La2ScAlO6 [P4/mmm] by CHGNet 0.3.0 (machine-learned potential) => volume 12 Å³ per atom
tetragonal AlGa2P3 [I-4m2], +3% biaxial strain in the (001) plane by PBEsol => strain normal to the (001) plane -2.900 %
tetragonal Zr9Ni2P4 [P4/mbm] by PBE => formation energy -1.0 eV per atom
orthorhombic ordered Ta0.5Nb0.5P [Imm2] by PBEsol => lattice constant a 3.307 Å, lattice constant b 3.321 Å, lattice constant c 11.29 Å, density 8.992 g/cm³, mean distance to the nearest neighbour 2.513 Å, shortest distance from P to its first shell of neighbours 2.513 Å
monoclinic Ta5NbN6 [Cm], +1% biaxial strain in the (010) plane by PBE => density of states within about 0.4 eV of the Fermi level 0.119 states/eV per atom, energy relative to the unstrained cell 4.497 meV/atom, mean in-plane stress, positive in tension 6.390 GPa
AlGaO3 [R-3] by LDA => mean electron effective mass 0.33 electron masses
Ag2InSn [P-6m2] by PET-MAD-S 1.6 (machine-learned potential) (remark: without LO-TO splitting) => highest zone-center phonon frequency 138 cm⁻¹
tetragonal ordered Ba0.5Sr0.5TiO3 [P4/mmm], -1.5% biaxial strain in the (110) plane by GLLB-SC => mean electron effective mass 0.75 electron masses
trigonal ordered Cd0.75Zn0.25Se [P3m1] by PBE => formation energy -0.6 eV per atom
Hg2In2O5, two-dimensional crystal by RPBE => electron affinity 7.0 eV
EuMoC4 [Pbam] by PBE+U => net magnetic moment 1.2 μB per atom
tetragonal LaCo2As2 [I4/mmm], on the lattice of LaPd2As2 by PBE => mean distance to the nearest neighbour 2.629 Å, mean distance from the Co site to its 4 nearest neighbours 2.433 Å
B1 lead telluride, +2% biaxial strain in the (001) plane, other dimensions held by PBE0 => theoretical band gap 1.8 eV [experimental value: unstrained PbTe (cubic, Fm-3m): band gap = 0.31 eV (298 K)]
trigonal Cd6S4SeTe [P3m1] by AM05 => theoretical band gap 0.0 eV
HfSnSe2Te2, two-dimensional crystal, on the lattice of HfTiSe2Te2 by r2SCAN (remark: doubtful) => work function 5.2 eV
orthorhombic Sm3Ni8B6 [Fmmm] by PBE => volume 12 Å³ per atom